Calculated properties

## amorphous InGaZnO4 of low density (5.24 g/cm³), O atom (bonded to 2 In and 2 Zn at 1.93 to 2.18 Å), defect-free, quenched sample 8
HSE06 on r²SCAN geometries results
remark: such values missed their lab check; a learned potential made the glass; the sign means little, as η is near 1
¹⁷O C_Q: 1.24 MHz